{"compound": "complexation of [WOCl(OH)2(H2O)2] by Cl⁻ in water that consumes H⁺ and yields [WOCl2(OH)(H2O)2] plus H2O", "method": "r²SCAN-D4/SMD//B3LYP-D4 with no outer waters and a literature proton hydration energy", "remark": "not checked against measurements, and ωB97M-V/SMD's mean absolute error on binding constants is 8.1 log units", "log K value for the reaction at 25 °C": 6.6}
{"compound": "the aqueous equilibrium [TiO(H2O)5]²⁺ + C6H8O7 ⇌ [Ti(C6H7O7)(OH)(H2O)3]²⁺ + 2 H2O", "system": "ligand, in any protonation state: citrate", "method": "ωB97M-V/SMD//B3LYP-D4 with 12 explicit outer waters", "remark": "not checked against measurements, and ωB97M-V/SMD's mean absolute error on binding constants is 1.8 log units", "log K value for the reaction at 25 °C": 1.2, "standard reaction free energy ΔG° at 25 °C [kJ/mol]": -7.0}
{"compound": "aqueous equilibrium [SbCl3(OH)]⁻ + Cl⁻ + H⁺ ⇌ [SbCl4(H2O)]⁻", "method": "ωB97M-V/C-PCM//B3LYP-D4 with no outer waters and a literature proton hydration energy", "remark": "not checked against measurements, and ωB97M-V/SMD's mean absolute error on binding constants is 8.1 log units", "log K value for the reaction at 25 °C": -0.4}
{"compound": "complexation of aqueous [WO2F(OH)(H2O)2] by HF to form [WO2F2(H2O)2] with loss of H2O", "method": "ωB97M-V/C-PCM//B3LYP-D4 with no outer waters", "remark": "not checked against measurements, and ωB97M-V/SMD's mean absolute error on binding constants is 8.1 log units", "log K value for the reaction at 25 °C": 5.2}
{"compound": "conversion of [Zr(OH)2(H2O)6]²⁺ to [Zr(C4H4O6)(H2O)6]²⁺ in water with uptake of one C4H6O6 and loss of 2 H2O", "system": "ligand, in any protonation state: L-tartrate", "method": "LC-ωPBE-D3(BJ)/SMD//B3LYP-D4 with no outer waters", "remark": "not checked against measurements, and ωB97M-V/SMD's mean absolute error on binding constants is 8.1 log units", "log K value for the reaction at 25 °C": 9.6}
{"compound": "aqueous equilibrium [MoO(OH)4]⁻ + Cl⁻ + H⁺ ⇌ [MoOCl(OH)3(H2O)]⁻", "method": "r²SCAN-D4/SMD//B3LYP-D4 with 12 explicit outer waters", "remark": "not checked against measurements, and ωB97M-V/SMD's mean absolute error on binding constants is 1.8 log units", "log K value for the reaction at 25 °C": -0.8}
{"compound": "aqueous conversion of [TaO(OH)3(H2O)2] and C2H6O2 into [Ta(C2H4O2)(OH)3(H2O)] with elimination of 2 H2O", "system": "ligand, in any protonation state: ethylene glycol", "method": "r²SCAN-D4/SMD//B3LYP-D4 with no outer waters", "remark": "not checked against measurements, and ωB97M-V/SMD's mean absolute error on binding constants is 8.1 log units", "log K value for the reaction at 25 °C": 5.5}
{"compound": "aqueous ligand substitution [TaO(OH)4(H2O)]⁻ + H2O2 → [Ta(O2)(OH)4(H2O)]⁻ + H2O", "system": "ligand, in any protonation state: peroxide", "method": "ωB97M-V/SMD//B3LYP-D4 with 12 explicit outer waters plus a DLPNO-CCSD(T) correction found without them", "remark": "not checked against measurements, and ωB97M-V/SMD's mean absolute error on binding constants is 1.8 log units", "log K value for the reaction at 25 °C": 6.2}
{"compound": "the aqueous equilibrium [WO4]²⁻ + C4H6O6 ⇌ [WO2(C4H3O6)(OH)(H2O)]²⁻", "system": "ligand, in any protonation state: L-tartrate", "method": "ωB97M-V/SMD//B3LYP-D4 with 12 explicit outer waters", "remark": "not checked against measurements, and ωB97M-V/SMD's mean absolute error on binding constants is 1.8 log units", "log K value for the reaction at 25 °C": 9.0, "standard reaction free energy ΔG° at 25 °C [kJ/mol]": -51.2}
{"compound": "the aqueous equilibrium [TaO(OH)4(H2O)]⁻ + Cl⁻ + H⁺ ⇌ [TaOCl(OH)3(H2O)]⁻ + H2O", "method": "ωB97M-V/SMD//B3LYP-D4 with no outer waters and a literature proton hydration energy", "remark": "not checked against measurements, and ωB97M-V/SMD's mean absolute error on binding constants is 8.1 log units", "log K value for the reaction at 25 °C": 8.8, "standard reaction free energy ΔG° at 25 °C [kJ/mol]": -50.0}
{"compound": "aqueous ligand substitution [GeF2(OH)3]⁻ + HF → [GeF3(OH)2]⁻ + H2O", "method": "LC-ωPBE-D3(BJ)/SMD//B3LYP-D4 with no outer waters", "remark": "not checked against measurements, and ωB97M-V/SMD's mean absolute error on binding constants is 8.1 log units", "log K value for the reaction at 25 °C": 5.7}
{"compound": "conversion of [SiO2(OH)2]²⁻ and C6H6O to [SiO2(C6H5O)(OH)]²⁻ and H2O in the aqueous phase", "system": "ligand, in any protonation state: phenolate", "method": "r²SCAN-D4/SMD//B3LYP-D4 with 12 explicit outer waters", "remark": "not checked against measurements, and ωB97M-V/SMD's mean absolute error on binding constants is 1.8 log units", "log K value for the reaction at 25 °C": -3.1}
{"compound": "conversion of [Hf(OH)6]²⁻ and HF to [HfF(OH)5]²⁻ and H2O in the aqueous phase", "method": "PBE0-D3(BJ)/SMD//B3LYP-D4 with 12 explicit outer waters", "remark": "not checked against measurements, and ωB97M-V/SMD's mean absolute error on binding constants is 1.8 log units; a structure keeps a stray imaginary mode", "log K value for the reaction at 25 °C": 8.9}
{"compound": "conversion of [SnF(OH)5]²⁻ and HF to [SnF2(OH)4]²⁻ and H2O in the aqueous phase", "method": "PBE0-D3(BJ)/SMD//B3LYP-D4 with 12 explicit outer waters", "remark": "not checked against measurements, and ωB97M-V/SMD's mean absolute error on binding constants is 1.8 log units", "log K value for the reaction at 25 °C": 5.4}
{"compound": "uptake of Cl⁻ and H⁺ by [HfCl(OH)5]²⁻ in water to form [HfCl2(OH)4]²⁻ with loss of H2O", "method": "r²SCAN-D4/SMD//B3LYP-D4 with 12 explicit outer waters", "remark": "not checked against measurements, and ωB97M-V/SMD's mean absolute error on binding constants is 1.8 log units", "log K value for the reaction at 25 °C": 0.1}
{"compound": "conversion of [Hf(OH)6]²⁻ and C2H5NO2 to [Hf(C2H4NO2)(OH)5]²⁻ and H2O in the aqueous phase", "system": "ligand, in any protonation state: glycinate", "method": "ωB97M-V/SMD//B3LYP-D4 with 12 explicit outer waters plus a DLPNO-CCSD(T) correction found without them", "remark": "not checked against measurements, and ωB97M-V/SMD's mean absolute error on binding constants is 1.8 log units; a structure keeps a stray imaginary mode", "log K value for the reaction at 25 °C": 3.8}
{"compound": "the aqueous equilibrium [SiO(OH)3]⁻ + C2H5NO2 ⇌ [Si(C2H4NO2)(OH)4]⁻", "system": "ligand, in any protonation state: glycinate", "method": "LC-ωPBE-D3(BJ)/SMD//B3LYP-D4 with no outer waters", "remark": "not checked against measurements, and ωB97M-V/SMD's mean absolute error on binding constants is 8.1 log units", "log K value for the reaction at 25 °C": -1.0}
{"compound": "complexation of aqueous [BF2(OH)(H2O)] by HF to form [BF3(H2O)] with loss of H2O", "method": "r²SCAN-D4/SMD//B3LYP-D4 with 12 explicit outer waters", "remark": "not checked against measurements, and ωB97M-V/SMD's mean absolute error on binding constants is 1.8 log units", "log K value for the reaction at 25 °C": 1.5}
{"compound": "the aqueous equilibrium [Sb(OH)3] + C2H5NO2 ⇌ [Sb(C2H4NO2)(OH)2(H2O)]", "system": "ligand, in any protonation state: glycinate", "method": "ωB97M-V/C-PCM//B3LYP-D4 with no outer waters", "remark": "not checked against measurements, and ωB97M-V/SMD's mean absolute error on binding constants is 8.1 log units", "log K value for the reaction at 25 °C": 1.8}
{"compound": "aqueous equilibrium [CrO2Cl(OH)] + Cl⁻ + H2O + H⁺ ⇌ [CrO2Cl2(H2O)2]", "method": "ωB97M-V/C-PCM//B3LYP-D4 with no outer waters and a literature proton hydration energy", "remark": "not checked against measurements, and ωB97M-V/SMD's mean absolute error on binding constants is 8.1 log units", "log K value for the reaction at 25 °C": -7.4}
{"compound": "aqueous equilibrium [Sb(OH)3] + HSO4⁻ + H⁺ ⇌ [Sb(SO4)(OH)(H2O)2]", "system": "ligand, in any protonation state: sulfate", "method": "ωB97M-V/C-PCM//B3LYP-D4 with no outer waters and a literature proton hydration energy", "remark": "not checked against measurements, and ωB97M-V/SMD's mean absolute error on binding constants is 8.1 log units", "log K value for the reaction at 25 °C": -6.9}
{"compound": "the aqueous equilibrium [Sn(OH)4(H2O)2] + NH2OH ⇌ [Sn(NH2OH)(OH)4(H2O)] + H2O", "system": "ligand, in any protonation state: hydroxylamine", "method": "PBE0-D3(BJ)/SMD//B3LYP-D4 with 12 explicit outer waters", "remark": "not checked against measurements, and ωB97M-V/SMD's mean absolute error on binding constants is 1.8 log units", "log K value for the reaction at 25 °C": 1.4}
{"compound": "complexation of [WO2(OH)2(H2O)2] by Cl⁻ in water that consumes H⁺ and yields [WO2Cl(OH)(H2O)2] plus H2O", "method": "ωB97M-V/C-PCM//B3LYP-D4 with no outer waters and a literature proton hydration energy", "remark": "not checked against measurements, and ωB97M-V/SMD's mean absolute error on binding constants is 8.1 log units", "log K value for the reaction at 25 °C": -0.1}
{"compound": "the aqueous equilibrium [WO3(OH)]⁻ + H4SiO4 ⇌ [WO3(H3SiO4)]⁻ + H2O", "system": "ligand, in any protonation state: silicate", "method": "ωB97M-V/C-PCM//B3LYP-D4 with no outer waters", "remark": "not checked against measurements, and ωB97M-V/SMD's mean absolute error on binding constants is 8.1 log units", "log K value for the reaction at 25 °C": 1.1}
{"compound": "aqueous conversion of [Hf(OH)4(H2O)2] and C10H16N2O8 into [Hf(C10H12N2O8)(H2O)2] with elimination of 4 H2O", "system": "ligand, in any protonation state: ethylenediaminetetraacetate", "method": "r²SCAN-D4/SMD//B3LYP-D4 with 12 explicit outer waters", "remark": "not checked against measurements, and ωB97M-V/SMD's mean absolute error on binding constants is 1.8 log units", "log K value for the reaction at 25 °C": 27.3}
{"compound": "aqueous-phase ligand substitution ([WO2Cl(OH)2(H2O)]⁻ + Cl⁻ + H⁺ ⇄ [WO2Cl2(OH)(H2O)]⁻ + H2O)", "method": "LC-ωPBE-D3(BJ)/SMD//B3LYP-D4 with no outer waters and a literature proton hydration energy", "remark": "not checked against measurements, and ωB97M-V/SMD's mean absolute error on binding constants is 8.1 log units", "log K value for the reaction at 25 °C": 6.2}
{"compound": "conversion of [MoO4]²⁻ and C2H5NO2 to [MoO3(C2H3NO2)]²⁻ and H2O in the aqueous phase", "system": "ligand, in any protonation state: acetohydroxamate", "method": "PBE0-D3(BJ)/SMD//B3LYP-D4 with 12 explicit outer waters", "remark": "not checked against measurements, and ωB97M-V/SMD's mean absolute error on binding constants is 1.8 log units", "log K value for the reaction at 25 °C": -3.8}
{"compound": "aqueous ligand substitution [WO(O2)2(OH)(H2O)]⁻ + H2O2 → [WO(HO2)(O2)2(H2O)]⁻ + H2O", "system": "ligand, in any protonation state: peroxide", "method": "ωB97M-V/SMD//B3LYP-D4 with 12 explicit outer waters plus a DLPNO-CCSD(T) correction found without them", "remark": "not checked against measurements, and ωB97M-V/SMD's mean absolute error on binding constants is 1.8 log units", "log K value for the reaction at 25 °C": -1.5}
{"compound": "conversion of [Zr(OH)2(H2O)6]²⁺ to [Zr(C3H3O4)(OH)(H2O)5]²⁺ in water with uptake of one C3H4O4 and loss of 2 H2O", "system": "ligand, in any protonation state: malonate", "method": "r²SCAN-D4/SMD//B3LYP-D4 with no outer waters", "remark": "not checked against measurements, and ωB97M-V/SMD's mean absolute error on binding constants is 8.1 log units", "log K value for the reaction at 25 °C": 4.2}
{"compound": "aqueous equilibrium [TeO(OH)5]⁻ + C6H8O7 ⇌ [Te(C6H5O7)(OH)4]⁻ + 2 H2O", "system": "ligand, in any protonation state: citrate", "method": "ωB97M-V/C-PCM//B3LYP-D4 with no outer waters", "remark": "not checked against measurements, and ωB97M-V/SMD's mean absolute error on binding constants is 8.1 log units", "log K value for the reaction at 25 °C": 7.6}
{"compound": "aqueous equilibrium [MoO3(C2H3O2)]⁻ + C2H4O2 ⇌ [MoO3(C2H3O2)(C2H4O2)]⁻", "system": "ligand, in any protonation state: acetate", "method": "LC-ωPBE-D3(BJ)/SMD//B3LYP-D4 with no outer waters", "remark": "not checked against measurements, and ωB97M-V/SMD's mean absolute error on binding constants is 8.1 log units", "log K value for the reaction at 25 °C": -1.6}
{"compound": "the aqueous equilibrium [GeF3(OH)3]²⁻ + HF ⇌ [GeF4(OH)2]²⁻ + H2O", "method": "PBE0-D3(BJ)/SMD//B3LYP-D4 with no outer waters", "remark": "not checked against measurements, and ωB97M-V/SMD's mean absolute error on binding constants is 8.1 log units", "log K value for the reaction at 25 °C": 9.7}